* gallium nitride GaN, Mn–vacancy defect pair (Mn_{Ga}–V_{N}), charge 0, spin 5/2, about Cs symmetry, nucleus: Ga with 4 N at 1.92 to 1.96 Å, 3.18 Å from the atom with the most spin, mean of 2 alike: HSE06 hybrid DFT (remark: the isotropic part lacks core polarization) principal value of A(⁶⁹Ga) closest to zero 7.79 MHz, intermediate-magnitude principal value of the ⁶⁹Ga hyperfine tensor 8.40 MHz, principal value of A(⁶⁹Ga) with the greatest magnitude 10.2 MHz